Calculated properties

L12 MnZn3 in Pm-3m, neutral Mn vacancy, 32-atom cell, Mn-rich
functional: PBE
remark: not the ground state
E_form: 0.64 eV

IrPtSi₂ in Pmn2₁, #31, (100)-oriented surface, 7.1 Å thick layer
functional: LDA
electronic DOS in a window of about ±0.4 eV centered on the Fermi energy: 0.439 states/eV per atom

Ca₂N in R3̄m, #166, (101̄1)-oriented surface, 9.1 Å thick layer
functional: r2SCAN+D3(BJ)
remark: doubtful: it includes the strain energy of another functional's geometry
surface energy: 0.84 J/m^2

SiO₂ in I4̄, #82, (110)-oriented surface, 18.8 Å thick layer
functional: rigid-ion Morse (force field)
remark: doubtful
surface energy: 1.78 J/m^2
experimental value: SiO2 (phase not stated): mean surface energy 0.2577 J/m² (powder, filler surface in air, sum of dispersion and polar components, gravimetric wetting measurement)

GaAs in I4̄m2, #119, S on the As site (S_As), -3% biaxial strain in the (001) plane, 1/16 doping
functional: optB86b-vdW
calculated widest band gap in the vicinity of the Fermi level: 0.265 eV
calculated energy gap between occupied and unoccupied states: 0.000 eV
experimental value: undoped GaAs (F-43m): band gap 1.42 eV (300 K, bulk)

In₃Al₃P₃Sb₂As in P31m, #157, (101̄0)-oriented surface, 6.3 Å thick layer
functional: PBE
conduction band minimum below the vacuum level: 4.53 eV

CoTe₂ in P3̄m1, #164
functional: LDA (VWN)
electronic DOS in a window of about ±0.2 eV centered on the Fermi energy: 0.524 states/eV per atom
⟨vF⟩: 5.504 10⁵ m/s

Be3LaYAs4 in P-6m2
functional: rSCAN
ΔHf: -0.70 eV per atom

InGaNSb in P3m1, #156
functional: vdW-DF-C09
remark: doubtful: it includes the strain energy of another functional's geometry
ΔHf: 0.03 eV per atom

In₃Al₂P₃As₂ in R3m, #160
functional: PBE
calculated energy gap: 0.50 eV

YScF₆ in Fm3̄m, #225
functional: PET-MAD-S 1.6 (machine-learned potential)
bulk modulus: 86 GPa

monoclinic ZrO2 in P21/c, (010) surface, 5.2 Å film
functional: r²SCAN
ionization energy: 3.97 eV

Pt₂InAs in Pmn2₁, #31
functional: revPBE
electronic DOS in a window of about ±0.2 eV centered on the Fermi energy: 0.291 states/eV per atom

Bi₂O₂Se in I4/mmm, #139, (101)-oriented surface, 3.7 Å thick layer
functional: PBEsol
surface energy: 0.41 J/m^2

BaMgF₂Cl₂ in Cm, #8, O on the Cl site (O_Cl) (site 2 of 4), substituted fraction x = 1/8
functional: PW91
ΔE_sub: 2.04 eV

2H-GaS, 2D sheet, layer number N = 1
functional: optB88-vdW
conduction band minimum below the vacuum level: 3.73 eV